formula  space group  system  theory  remark  result  measured
BiS3Sb  R3m  freestanding sheet, 3 layers  DFT (LDA)  doubtful  electron affinity χ 5.54 eV  -
CdS3Se3Zn5  P3m1  -  DFT-HSE06  -  theoretical largest gap near E_F 1.896 eV; theoretical energy of the lowest unoccupied state relative to the highest occupied state 1.896 eV  -
Al5InSe3Te3  -  freestanding sheet  DFT-r2SCAN  doubtful  ionization potential 5.91 eV  -
ZrTa2C3  P-3m1  (10-10) surface, 8.3 Å film  SCAN  -  DOS within ~0.2 eV of E_F 0.299 states/eV per atom  -
ClI2Na3  C2/c  -  SevenNet-0 (machine-learned potential)  -  ΔH_f -1.53 eV/atom  -
ordered Mg0.25Zn0.75O  Cm  -  DFT-PBE  -  ΔH_f -1.75 eV/atom  -
CaF2-type NiSi2  -  As(Si), 1 in 16  DFT-PBEsol  doubtful: it includes the strain energy of another functional's geometry  energy of substitution 0.86 eV  -
BiSbSeTe2  Cm  neutral Sb-on-Se antisite (6-fold site), 30-atom cell, from the pure elements  DFT (LDA)  -  defect formation energy 1.16 eV  -
CsO2Y  P63/mmc  V(O)^{×}, 32-atom cell  DFT-PBE  -  total magnetic moment per cell 0.000 Bohr magnetons; largest local spin magnetic moment μ_spin 0.000 Bohr magnetons  -
HfO4Sn(010)  Cmmm  13.6 Å film  DFT (LDA)  -  electron affinity χ 5.99 eV  -
Hg2Te3Zn  C2  Hg(Zn)^{×}, under -2% of biaxial strain in the (100) plane (on the ordered crystal's own axes), 24-atom cell, from the pure elements  PET-MAD-S 1.6 (machine-learned potential)  -  defect formation energy 0.61 eV  -
MoS4V  P-6m2  -  DFT (LDA)  -  DOS within ~0.4 eV of E_F 0.401 states/eV per atom; largest local spin magnetic moment μ_spin 0.003 Bohr magnetons; spin polarisation of the electronic states near the Fermi level -0.98 %  -
Al4AsB4N4P3  P-6m2  -  r2SCAN+rVV10  doubtful: it includes the strain energy of another functional's geometry  mixing enthalpy with respect to P-6m2 AlBNAs and P-6m2 AlBNP -3.315 meV/atom  -
C5Si3Ti2  P3m1  Sc(Ti) (site 1 of 2), 1 in 6  DFT-PBEsol  doubtful  total magnetic moment per cell 0.441 Bohr magnetons; largest local spin magnetic moment μ_spin 0.058 Bohr magnetons  -
ε-FeSi  P213  -  DFT-PBEsol  -  lattice parameter a 4.406 Å  a = 4.489 Å (cubic)
AlMgSc2  Fm-3m  -  DFT-PBEsol  -  DOS within ~0.2 eV of E_F 0.661 states/eV per atom; mean carrier speed at the Fermi energy 3.099 10⁵ m/s  -